Si(100)-(2×1) fully covered by NH₂–Si–Si–H dimers, all oriented the same way within the row, etch step (*Si)2(*SiH)Si(NH2) + HF(g) → (*Si)2(*SiH)SiF + NH3(g) (HF replacing NH2), 1.18 nm² cell / transition-state theory on r2SCAN+rVV10 (remark: this method missed its lab check on barriers) / log10 reaction rate (s⁻¹ per free site, from gas, 1 Torr, 600 °C) 3.9 / log10 k (k in s⁻¹, reaction from the adsorbed state, 25 °C) 5.0 / log10 k (k in s⁻¹, reaction from the adsorbed state, 250 °C) 8.2 / log10 k (k in s⁻¹, reaction from the adsorbed state, 600 °C) 9.9
H-covered Si(001)-2×1, reaction PH3(g) + H* → PH2* + H2(g) (exchange with a surface group; the two bonds swap partners) at a surface Ge atom next to Si, 2.36 nm² cell / transition-state theory on HSE06-D3(BJ)//r2SCAN+rVV10 (remark: not checked against measurements) / base-10 logarithm of the per-site rate (s⁻¹, per free site) of barrier crossing from the gas at 1 Torr and 400 °C -11.1 / base-10 logarithm of the per-site rate (s⁻¹, per free site) of barrier crossing from the gas at 1 Torr and 600 °C -7.8 / base-10 logarithm of the per-site rate (s⁻¹, per free site) of barrier crossing from the gas at 1 Torr and 800 °C -5.6 / base-10 logarithm of the per-site rate (s⁻¹, per free site) of barrier crossing from the gas at 1 Torr and 1000 °C -4.1 / log10 of the surface reaction rate constant in s⁻¹, starting from the adsorbed state, at 400 °C -3.7 / log10 of the surface reaction rate constant in s⁻¹, starting from the adsorbed state, at 600 °C -0.1
F/NH-terminated β-Si₃N₄(0001) (6.0 F/nm², 6.0 NH/nm²), etch step (*N)2(*NH)SiF + H2O(g) → (*N)2SiF(OH)···*NH2 (H2O adding across the Si-N back bond (to *NH)), 1.50 nm² cell / transition-state theory on HSE06-D3(BJ)//r2SCAN+rVV10 (remark: r2SCAN+rVV10 missed its lab check on barriers) / log10 reaction rate (s⁻¹ per free site, from gas, 1 Torr, 25 °C) -20.4 / log10 reaction rate (s⁻¹ per free site, from gas, 1 Torr, 250 °C) -10.9 / log10 reaction rate (s⁻¹ per free site, from gas, 1 Torr, 600 °C) -5.8 / log10 k (k in s⁻¹, reaction from the adsorbed state, 25 °C) -16.6 / log10 k (k in s⁻¹, reaction from the adsorbed state, 250 °C) -4.9 / log10 k (k in s⁻¹, reaction from the adsorbed state, 600 °C) 1.3
amorphous SiO₂ with 4.1×10¹⁴ OH/cm², reaction O-H* + SiHCl3 → O-SiHCl2* + HCl (first ligand exchange), 1.45 nm² cell / transition-state theory on rev-vdW-DF2//r2SCAN+rVV10 (remark: r2SCAN+rVV10 missed its lab check on barriers; one patch of a glass that a learned potential made) / base-10 logarithm of the per-site rate (s⁻¹, per free site) of barrier crossing from the gas at 1 Torr and 100 °C -5.4 / base-10 logarithm of the per-site rate (s⁻¹, per free site) of barrier crossing from the gas at 1 Torr and 200 °C -4.2 / base-10 logarithm of the per-site rate (s⁻¹, per free site) of barrier crossing from the gas at 1 Torr and 300 °C -3.4 / base-10 logarithm of the per-site rate (s⁻¹, per free site) of barrier crossing from the gas at 1 Torr and 400 °C -2.8 / log10 of the surface reaction rate constant in s⁻¹, starting from the adsorbed state, at 100 °C -1.2 / log10 of the surface reaction rate constant in s⁻¹, starting from the adsorbed state, at 200 °C 1.5
fluorinated m-ZrO₂(1̄11) with 18.0 F/nm², ligand transfer F* + BCl3 → Cl* + BFCl2, which hands Cl to a top Zr atom (originally bonded to 5 F and 3 O; already with 2 Cl in place of as many F), 1.33 nm² cell / transition-state theory on r2SCAN+rVV10 (remark: this method missed its lab check on barriers; a surface atom is also pulled from its site; the starting surface has a lower form; the surface is metastable, as it has a lower form) / log10 of the rate per empty site in s⁻¹ for gas-phase reactant at 1 Torr crossing the barrier at 150 °C -5.0 / log10 of the rate per empty site in s⁻¹ for gas-phase reactant at 1 Torr crossing the barrier at 250 °C -3.9 / log10 of the rate per empty site in s⁻¹ for gas-phase reactant at 1 Torr crossing the barrier at 350 °C -3.1 / log10 of the surface reaction rate constant in s⁻¹ at 150 °C, from the adsorbed state 0.6 / log10 of the surface reaction rate constant in s⁻¹ at 250 °C, from the adsorbed state 2.6 / log10 of the surface reaction rate constant in s⁻¹ at 350 °C, from the adsorbed state 4.0
(2×1)-reconstructed Ge(100) surface with each dimer atom capped by a single H, etch step (*Ge)2(*GeH)GeH + HBr(g) → (*Ge)2(*GeH)GeBr + H2(g) (HBr replacing H), 1.28 nm² cell / transition-state theory on HSE06-D3(BJ)//r2SCAN+rVV10 with a ωB97M-V cluster correction (remark: r2SCAN+rVV10 missed its lab check on barriers; a lower path may exist) / log10 reaction rate (s⁻¹ per free site, from gas, 1 Torr, 25 °C) -13.9 / log10 reaction rate (s⁻¹ per free site, from gas, 1 Torr, 250 °C) -6.5 / log10 reaction rate (s⁻¹ per free site, from gas, 1 Torr, 600 °C) -2.3 / log10 k (k in s⁻¹, reaction from the adsorbed state, 25 °C) -7.9 / log10 k (k in s⁻¹, reaction from the adsorbed state, 250 °C) 1.0
bare monoclinic HfO2(001), etch step CCl4(g) → CCl3 (near the surface, with no covalent bond to it) + Cl (on 2 Hf), where the CCl3 is held as a cation (CCl4 breaking its C-Cl bond), 1.06 nm² cell / transition-state theory on HSE06-D3(BJ)//r2SCAN+rVV10 (remark: not checked against measurements; the surface is metastable, as it has a lower form) / log10 of the rate per empty site in s⁻¹ for gas-phase reactant at 1 Torr crossing the barrier at 25 °C -1.1 / log10 of the rate per empty site in s⁻¹ for gas-phase reactant at 1 Torr crossing the barrier at 250 °C 0.2 / log10 of the rate per empty site in s⁻¹ for gas-phase reactant at 1 Torr crossing the barrier at 600 °C 1.0 / log10 of the surface reaction rate constant in s⁻¹ at 25 °C, from the adsorbed state -0.6 / log10 of the surface reaction rate constant in s⁻¹ at 250 °C, from the adsorbed state 5.1 / log10 of the surface reaction rate constant in s⁻¹ at 600 °C, from the adsorbed state 8.1
otherwise hydrogen-covered (0001̄) face of 4H-SiC with bilayer steps, reaction C2H2(g) → C2H2* (addition to dangling bonds; one C atom bonds to each site) at two neighbouring atoms of a step's edge (bare Si and bare Si), 2.62 nm² cell / transition-state theory on r2SCAN+rVV10 (remark: this method missed its lab check on barriers; a spin crossing wasn't calculated; a structure isn't fully relaxed; its electronic state is in doubt) / base-10 logarithm of the per-site rate (s⁻¹, per free site) of barrier crossing from the gas at 1 Torr and 1100 °C 4.5 / base-10 logarithm of the per-site rate (s⁻¹, per free site) of barrier crossing from the gas at 1 Torr and 1350 °C 4.5 / base-10 logarithm of the per-site rate (s⁻¹, per free site) of barrier crossing from the gas at 1 Torr and 1600 °C 4.5
hydrogen-covered Si₀.₇₅Ge₀.₂₅ (001) surface with 2×1 periodicity, apart from the reaction site, with in-plane lattice constrained to silicon (ε = −1.0%), reaction SiH2Cl2(g) → SiH2Cl* + Cl* (dissociative adsorption) at the two atoms of one dimer (bare Si and bare Si), 2.36 nm² cell / transition-state theory on rev-vdW-DF2//r2SCAN+rVV10 (remark: r2SCAN+rVV10 missed its lab check on barriers; one random arrangement of the alloy) / base-10 logarithm of the per-site rate (s⁻¹, per free site) of barrier crossing from the gas at 1 Torr and 400 °C 2.7 / base-10 logarithm of the per-site rate (s⁻¹, per free site) of barrier crossing from the gas at 1 Torr and 600 °C 2.4 / base-10 logarithm of the per-site rate (s⁻¹, per free site) of barrier crossing from the gas at 1 Torr and 800 °C 2.3 / base-10 logarithm of the per-site rate (s⁻¹, per free site) of barrier crossing from the gas at 1 Torr and 1000 °C 2.2 / log10 of the surface reaction rate constant in s⁻¹, starting from the adsorbed state, at 400 °C 11.1 / log10 of the surface reaction rate constant in s⁻¹, starting from the adsorbed state, at 600 °C 11.2
H-terminated GaN(0001), reaction AlCl3(g) + H* → AlCl2* + HCl(g) (exchange with a surface group; the molecule's Cl atom bonds to the surface group's H atom, and the rest of the molecule stays on the surface) at a surface Ga atom, H on three top atoms in four, 1.05 nm² cell / transition-state theory on ωB97M-V//r2SCAN+rVV10 (remark: not checked against measurements; the products lie above the transition state) / base-10 logarithm of the per-site rate (s⁻¹, per free site) of barrier crossing from the gas at 1 Torr and 700 °C 2.9 / base-10 logarithm of the per-site rate (s⁻¹, per free site) of barrier crossing from the gas at 1 Torr and 900 °C 2.6 / base-10 logarithm of the per-site rate (s⁻¹, per free site) of barrier crossing from the gas at 1 Torr and 1100 °C 2.4 / base-10 logarithm of the rate constant (s⁻¹) at 700 °C, with an intermediate as the initial state 5.1 / base-10 logarithm of the rate constant (s⁻¹) at 900 °C, with an intermediate as the initial state 6.4 / base-10 logarithm of the rate constant (s⁻¹) at 1100 °C, with an intermediate as the initial state 7.4
H-covered AlN(0001), reaction GeH4(g) + H* → GeH3* + H2(g) (exchange with a surface group; the molecule's H atom bonds to the surface group's H atom, and the rest of the molecule stays on the surface) at a surface Al atom, H on three top atoms in four, 1.00 nm² cell / transition-state theory on ωB97M-V//r2SCAN+rVV10 (remark: not checked against measurements) / base-10 logarithm of the per-site rate (s⁻¹, per free site) of barrier crossing from the gas at 1 Torr and 1100 °C 2.0 / base-10 logarithm of the per-site rate (s⁻¹, per free site) of barrier crossing from the gas at 1 Torr and 1350 °C 2.3 / base-10 logarithm of the per-site rate (s⁻¹, per free site) of barrier crossing from the gas at 1 Torr and 1600 °C 2.5 / log10 of the surface reaction rate constant in s⁻¹, starting from the adsorbed state, at 1100 °C 7.4 / log10 of the surface reaction rate constant in s⁻¹, starting from the adsorbed state, at 1350 °C 8.1 / log10 of the surface reaction rate constant in s⁻¹, starting from the adsorbed state, at 1600 °C 8.7
a-Al₂O₃ with an areal fluorine density of 7.2×10¹⁴ cm⁻², ligand transfer F* + SiCl2(CH3)2 → Cl* + SiFCl(CH3)2, which hands Cl to a top Al atom (originally bonded to 2 O and 2 F), 1.11 nm² cell / transition-state theory on r2SCAN+rVV10 (remark: this method missed its lab check on barriers; one patch of a glass that a learned potential made; the barrier may be largely the molecule's release from another site; the surface is metastable, as it has a lower form) / log10 of the rate per empty site in s⁻¹ for gas-phase reactant at 1 Torr crossing the barrier at 150 °C -1.1 / log10 of the rate per empty site in s⁻¹ for gas-phase reactant at 1 Torr crossing the barrier at 250 °C -0.9 / log10 of the rate per empty site in s⁻¹ for gas-phase reactant at 1 Torr crossing the barrier at 350 °C -0.7 / log10 of the surface reaction rate constant in s⁻¹ at 150 °C, from the adsorbed state 2.7 / log10 of the surface reaction rate constant in s⁻¹ at 250 °C, from the adsorbed state 4.5 / log10 of the surface reaction rate constant in s⁻¹ at 350 °C, from the adsorbed state 5.6